First-principles data

detailed balance with unit sticking on RPBE//rev-vdW-DF2 predicts that Cl adatom on Al/Sc-terminated Al3Sc(111) (remark: the same calculation in rev-vdW-DF2 missed its lab check on binding energies) has a log10 k_des (s⁻¹) at 200 °C of -23.1, a log10 k_des (s⁻¹) at 300 °C of -16.6 and a log10 k_des (s⁻¹) at 400 °C of -12.1.
ωB97M-V//ωB97X-D3(BJ) predicts that gaseous TaCl5(SMe2) (name: pentachloro(dimethyl sulfide)tantalum) has a Ta 5d weight in the excess-electron MO of the relaxed anion of 69 %, a Cl 3p weight in the excess-electron MO of the relaxed anion of 24 %, a contribution from outside the free atoms' occupied shells to the extra electron's orbital in the optimised anion of 7 % and an rms radius of the anion orbital holding the extra electron after geometry relaxation of 1.8 Å.
a collision-limit estimate on r²SCAN-D4//PBE0-D3(BJ) predicts that the gas-phase reaction NbF5(SMe2) → NbF5 + Me2S (remark: not checked against measurements) has a log10 of the upper limit to the high-pressure-limit rate constant (s⁻¹) at 200 °C of 8.3, a log10 of the upper limit to the high-pressure-limit rate constant (s⁻¹) at 300 °C of 10.0 and a log10 of the upper limit to the high-pressure-limit rate constant (s⁻¹) at 400 °C of 11.1.
r²SCAN+rVV10 gives the reaction SiMe(NMe2)3 → SiC7H21N3(H)* (in which the surface's O-H bond parts, with what it took from the surface in brackets; SiMe(NMe2)3 = tris(dimethylamino)(methyl)silane) on a-SiO2 slab with 4.1 surface OH per nm² (1.45 nm² cell) (remark: this method missed its lab check on barriers; one patch of a glass that a learned potential made; the adsorbed and transition states count from slightly different forms of the surface; the reference surface relaxed to a lower form; the slab has a lower form) an activation energy from the adsorbed state of 0.28 eV.
RPBE//rev-vdW-DF2 predicts that the reaction MoO2Cl2(g) + 2 NH3(g) → Mo(s) + N2(g) + 2 HCl(g) + 2 H2O(g) (remark: this method missed its lab check, putting depositions too far uphill) has an electronic contribution to the reaction energy of 2.35 eV, a ΔG_rxn (200 °C, each gas at 1 bar) of 0.87 eV, a ΔG_rxn (300 °C, each gas at 1 bar) of 0.61 eV and a ΔG_rxn (400 °C, each gas at 1 bar) of 0.35 eV.
HSE06 on r²SCAN geometries predicts that an O atom (neighbours Ga at 1.86 Å (which has 4 O), Ga at 1.87 Å (3 O), Ga at 1.95 Å (5 O); 2.95 Å from the defect) at an O vacancy (charge +1; the missing O was bonded to 3 Ga; nearest metals Ga at 1.7 Å, Ga at 2.5 Å, Ga at 2.6 Å, Ga at 3.6 Å and Ga at 3.6 Å) in amorphous Ga2O3 (remark: a learned potential made the glass; this form is never the stable one in HSE06) has a site-projected s spin magnetisation (PAW sphere) of 0.009 electrons and a p-projected spin density integrated over the atomic PAW sphere of 0.040 electrons.
rev-vdW-DF2 predicts that solid Al(C3H9As)Br3 (C3H9As has SMILES C[As](C)C) (molecular crystal, space group P21/m, 2 formula units per primitive cell, hypothetical packing copied from the Ga analogue) (remark: this method missed its lab check on differences between like compounds; this functional's sublimation energies depend on the pseudopotentials) has an electronic energy change on sublimation (no vibrational terms) of 107.0 kJ mol⁻¹, a ΔH_sub(298 K) of 102.4 kJ mol⁻¹, an E_coh (relative to isolated molecules at the in-crystal geometry) of 120.1 kJ mol⁻¹ and a molecular relaxation energy (gas-phase minimum minus isolated molecule at its crystal geometry) of -13.1 kJ mol⁻¹.
harmonic transition-state theory on r²SCAN+rVV10//rev-vdW-DF2 gives cyclo[C(C(CH3)2)CHCHC(CH3)(O)CHCH]_ad → cyclo[C(C(CH2)(CH3))CHCHC(CH3)(O)CHCH]_ad + H_ad on the (10-11) surface of Ru (remark: the same calculation in rev-vdW-DF2 missed its lab check on barriers) a log10 of the forward rate constant in s⁻¹ at 200 °C of 9.9, a log10 of the forward rate constant in s⁻¹ at 300 °C of 10.4, a log10 of the forward rate constant in s⁻¹ at 400 °C of 10.8 and a log10 of the backward rate constant in site⁻¹ s⁻¹ at 300 °C and unit coverages of 4.5.
DFT-LDA gives zinc-blende-type Ga0.75Sc0.25N alloyed with Al at a cation fraction of 8.33% (stress-free, one quasi-random Ga32Sc12Al4N48 cell) (remark: not checked against measurements) an energy relative to the wurtzite phase of 48.9 meV per formula unit.
transition-state theory on r²SCAN+rVV10 predicts that the reaction MoF6 → MoF5* + F* at a full inhibitor layer of (dimethylamino)trimethylsilane (bound by SiMe3(NMe2) + H* → SiC3H9* + C2H7N; 2.7 per nm²) on a-Al2O3 slab with 7.2 surface OH per nm² (1.11 nm² cell, gas at 10 Pa) (remark: not checked against measurements; one patch of a glass that a learned potential made; the slab has a lower form; with estimated vibrations) has a log10 of the site-normalized net reaction rate in s⁻¹ at 250 °C, with competing channels neglected of -18.3, a log10 of the site-normalized net reaction rate in s⁻¹ at 400 °C, with competing channels neglected of -14.5 and a log10 of the site-normalized net reaction rate in s⁻¹ at 550 °C, with competing channels neglected of -12.3.
ωB97M-V//ωB97X-D3(BJ) predicts that the gas-phase dissociation MoOCl(NEtMe)⁻ → MoCl(NEtMe) + O⁻ (remark: not checked against measurements) has an energy change on dissociation at 0 K of 6.39 eV.
ωB97M-V//r²SCAN+rVV10 gives the etch step *OH + *OH → *O + H2O(g) (H2O forming from OH and a neighbouring OH; once the site has reacted with 2 HBr) on bare m-HfO2(001) surface (1.06 nm² cell) (remark: not checked against measurements; the initial surface may have a lower form; the surface is metastable, as it has a lower form) an E_rxn to the isolated products of 1.93 eV.
rev-vdW-DF2 gives the decomposition CH3CH2C* → CH3CHC* + H* over Si-terminated IrSi(011), indexed with b < a < c (remark: not checked against measurements) a Δ_rE for separately adsorbed species of -0.11 eV.
TASK gives interstitial H near the interface of SiO2 with the polar 4H-SiC faces, (0001) and (000-1) (1.6 Å into the amorphous SiO2 from interface 1, the Si face, (0001), of 4H-SiC against SiO2, bonded to 1 O at charge +1, bonded to 1 Si at charge -1) (remark: one site in one model; a metastable level in HSE06; the H stays a proton, with its electrons on the stack's own atoms; its depth differs with its charge; the same calculation in HSE06 missed its lab check) a defect level (0/-1) above E_V of 4H-SiC of 1.00 eV.
r²SCAN+rVV10 predicts that the etch step *AlF + *NH + HF(g) → *AlF-F + *NH-H (HF splitting its H-F bond over AlF and NH) on F/H-terminated AlN(10-10) (one F per surface Al, one H per surface N) (0.93 nm² cell) has a zero-point energy correction to the barrier relative to the adsorbed reactant of -0.07 eV, a ZPE correction to E_TS (referenced to the separated reactants) of 0.00 eV, a change in zero-point energy upon adsorption, before reaction of 0.07 eV and a zero-point energy correction to the reaction energy relative to the separated reactants of 0.12 eV.
LAK ΔSCF on r²SCAN geometries gives a hydroxyl's O at interstitial H (charge -1; with two electrons trapped on metals) in a-GaZnO (Ga:Zn = 1:5) (remark: a learned potential made the glass; some sites may ionize in a larger cell; most sites include a lasting rearrangement of the glass; most sites are probably less stable than at charge +1) a site-to-site variation (1σ) in the O 1s core-level shift across 8 sites of 0.53 eV.
PBE0-D3(BJ)/SMD//B3LYP-D4 gives aqueous-phase Si-C bond scission by acidic hydrolysis (H3O⁺) in the Si(CH2SiH3)F2-CH2SiH3 cluster model of SiC or SiCO (3 further explicit waters, etchant at 1 mol/L, direct path with no adduct) (remark: this method missed its lab check; probably too high, as the hydronium must stay beside the bond) a free energy of the pre-reaction complex with respect to the isolated reactants at 25 °C of 33.2 kJ mol⁻¹, a Gibbs energy at 25 °C of the hydrogen-transfer transition state TS1 with respect to the infinitely separated reactants of 184.3 kJ mol⁻¹, a ΔG(INT) vs. separated reactants (bond intact, 25 °C) of 185.4 kJ mol⁻¹, a Gibbs energy of the second transition state relative to the separated reactants (Si-O forms, Si-C breaks and H transfer, 25 °C) of 198.7 kJ/mol and a product-complex free energy at 25 °C, referenced to the free reactants of -33.1 kJ mol⁻¹.
scalar-relativistic LDA predicts that an isolated pair of neutral Br and Ta atoms (lowest electronic state found, relative to the separate atoms) (remark: not checked against measurements) has an energy relative to the separated atoms at R = 0.35 Å of 8718.7 eV, an energy relative to the separated atoms at R = 0.4 Å of 5939.1 eV, an energy relative to the separated atoms at R = 0.45 Å of 4182.8 eV, an energy relative to the separated atoms at R = 0.5 Å of 3003.5 eV, an energy relative to the separated atoms at R = 0.6 Å of 1570.3 eV and an energy relative to the separated atoms at R = 0.7 Å of 870.7 eV.
r²SCAN+rVV10 gives wurtzite AlN with Zn on 16.7% of the cation sites and Si on 16.7% of the cation sites ((0001) film at -1% biaxial strain, one quasi-random Al32Zn8Si8N48 cell) a V per cation of 20.47 Å³, a lattice constant ratio (c/a) of 1.638, an average internal parameter u of 0.3766 and an average biaxial film stress σ_f (compressive negative) of -4.9 GPa.
r²SCAN predicts that an O atom (bonded to 4 In; 3.11 Å from the defect) at an O vacancy holding one H (charge +1; as H on metal; the missing O was bonded to 3 In and 1 Zn; nearest metals Zn at 2.0 Å, In at 2.2 Å, In at 2.5 Å, In at 2.5 Å and In at 3.6 Å) in amorphous indium gallium zinc oxide with an atomic ratio of In:Ga:Zn = 3:1:2 (remark: such values missed their lab check; a learned potential made the glass) has a ¹⁷O quadrupolar coupling constant C_Q of 2.21 MHz and a quadrupole asymmetry parameter η of 0.40.
ωB97M-V/SMD//B3LYP-D4 predicts that the SiH(SiH3)2-H + Br2 reaction (aqueous Si-H oxidation, cluster model of Si) (3 further explicit waters, etchant at 1 mol/L, one-step oxidation) (remark: this method missed its lab check; the change with temperature is unreliable; rough, as its top isn't a saddle) has a Gibbs free energy of activation ΔG‡ at 80 °C for the greatest climb from the reactants or any previously reached minimum of 52.1 kJ mol⁻¹ and a log10 of the reaction rate per bond in 1/s from the Eyring equation at 80 °C with 1 M etchant of 5.2.
DD-PBE0 gives nitrogen incorporated in place of oxygen in an amorphous InGaZnO4 network quenched at 3 kelvin per picosecond (at an O site originally bonded to Ga at 1.84 Å, In at 2.06 Å, In at 2.12 Å, Fermi level at the conduction band minimum, against ½N2 and ½O2) (remark: a learned potential made the glass; not checked against measurements, and a related check on crystals missed; a single hole may be bound too weakly; one site in one model) a defect formation energy, q = 0 of 4.57 eV.
scalar-relativistic Hartree-Fock gives the C + W system (two neutral atoms in free space) (lowest electronic state found, head-on collision, by centre-of-mass energy) (remark: not checked against measurements) a r_min(E = 300 eV) of 0.642 Å, a r_min(E = 1000 eV) of 0.4394 Å and a r_min(E = 3000 eV) of 0.2917 Å.
transition-state theory with Eckart tunneling on CCSD(T)//ωB97X-D3(BJ) (ωB97X-V for some structures) predicts that the addition WOCl4(g) + CH3OH(g) → W(CH3O)(OH)Cl4(g) (remark: not checked against measurements; may be far slower at low pressure; its basis overbinds saddles with such heavy atoms, so the barrier is probably too low) has a log₁₀ of the rate coefficient in cm³ molecule⁻¹ s⁻¹ at 100 °C in the high-pressure limit of -23.9, a log₁₀ of the rate coefficient in cm³ molecule⁻¹ s⁻¹ at 200 °C in the high-pressure limit of -22.0, a log₁₀ of the rate coefficient in cm³ molecule⁻¹ s⁻¹ at 300 °C in the high-pressure limit of -20.7 and a log₁₀ of the rate coefficient in cm³ molecule⁻¹ s⁻¹ at 400 °C in the high-pressure limit of -19.7.
HSE06 on r²SCAN geometries predicts that a Zn atom (bonded to 5 O; 3.25 Å from the defect) at interstitial H (charge -1; as H on metal; nearest metals Zn at 1.6 Å, Zn at 1.7 Å, Zn at 2.9 Å, Ga at 3.0 Å and Zn at 3.2 Å) in a-GaZnO (Ga:Zn = 1:2) (remark: such values missed their lab check; a learned potential made the glass; usually not the lowest form at this charge) has a C_Q (e²qQ/h) of ⁶⁷Zn of -30.9 MHz.
r²SCAN ΔSCF predicts that an O atom (neighbours Ga at 1.78 Å (which has 4 O), In at 2.06 Å (5 O); 2.62 Å from the defect) at interstitial H (charge -1; as H on metal; nearest metals In at 1.8 Å, In at 1.9 Å, Ga at 2.7 Å, Ga at 3.2 Å and In at 3.4 Å) in amorphous In-Ga-Zn oxide (In:Ga:Zn = 2:2:1) (remark: not checked against measurements; a learned potential made the glass; usually not the lowest form at this charge; without the cell's charged background, about 0.2 eV higher per unit of positive charge) has an oxygen 1s core-level binding energy minus its mean value in the film without defects of -0.80 eV.
GGA-PBEsol predicts that polar orthorhombic (space group No. 29, Pca2_1) ZrO2 containing Nb on 12.5% of cation sites and compensating cation-site vacancies on 3.12% of cation sites (stress-free, one quasi-random Zr27Nb4O64 cell, single domain, axis 1 the long one and 3 along the polarization as counted from fluorite) (remark: not checked against measurements) has a stiffness matrix element C11 of 311 GPa, a stiffness matrix element C22 of 322 GPa, a stiffness matrix element C33 of 317 GPa, a stiffness matrix element C23 of 98 GPa, a stiffness matrix element C13 of 82 GPa and a stiffness matrix element C12 of 112 GPa.
HSE06 + one-dimensional multiphonon theory predicts that the fluorine interstitial in m-ZrO2 (net spin 1 μB at charge 0 and 0 μB at charge -1, in a metastable form at charge 0) (remark: the host also self-traps holes; from an extrapolated curve; near or past the s-wave limit, so it only shows fast capture; such values missed their lab check badly, and real capture can be far faster) has a hole trapping cross-section at 300 K, direct multiphonon mechanism, trap charge -1 before capture of 1.2e-13 cm², a hole trapping cross-section at 150 K, direct multiphonon mechanism, trap charge -1 before capture of 2.8e-13 cm², a hole trapping cross-section at 450 K, direct multiphonon mechanism, trap charge -1 before capture of 7.5e-14 cm², a nonradiative hole capture coefficient at 300 K, direct multiphonon emission, for a centre initially in charge state -1 of 8e-07 cm³/s and an activation energy of the hole capture cross section near 300 K for charge state -1 of -0.03 eV.
DD-r²SCAN predicts that the hydrogen–phosphorus complex (H_i–P_Si) in β-Si3N4 (net spin 1 μB at charge +1 and 0 μB at charge 0) (remark: it has rearranged away from the named sites; one charge is never the lowest (negative U); such values missed their lab check) has a vertical PL energy, conduction band electron captured by the defect at q = +1 of 3.57 eV, an E_abs for electron photoemission to the conduction band from q = 0 (vertical) of 6.26 eV, a vertical emission energy for radiative capture of a hole by the defect in charge state 0 of 0.69 eV and a vertical photoionization energy for hole emission from charge state +1 of 3.38 eV.
r²SCAN predicts that Ca-doped polar orthorhombic HfO2 (Pca2₁) with Ca on 3.12% of cation sites and charge-compensating vacancies on 1.56% of O sites ((001) film at -3% biaxial strain, one quasi-random Hf31CaO63 cell, uniform polarization reversal with the polar and spacer layers swapping roles) (remark: not checked against measurements) has a polarization reversal barrier of 84.0 meV per formula unit, a reaction energy of polarization switching, E_final − E_initial, without dopant rearrangement of 26.3 meV per formula unit and a P_s = ΔP/2 along the c axis of 57.3 μC cm⁻².
r²SCAN+rVV10 gives one H2 molecule in 7 at.% F-doped silica glass (SiOF) modeled as Si36F8O68 (at one cell's lowest site, centred 2.97 Å from the nearest atom of the undisturbed glass, closest contact H to F 2.82 Å, at rest) (remark: the glass is a bond-switching model) a net Bader charge on the molecule of 0.00 e, a molecular bond length of 0.746 Å, a displacement of the most displaced atom of the amorphous host of 0.03 Å and a strain energy of the glass network of 0.00 eV.
HSE predicts that a regular O atom (as a self-trapping site) near the interface of amorphous HfO2 on amorphous In3GaZn2O8 (5.3 Å into the amorphous HfO2 from interface 2, at a site bonded to 2 Hf) (remark: one site in one model) has a net spin polarization N↑ − N↓ in charge state 0 of 0.00 μB.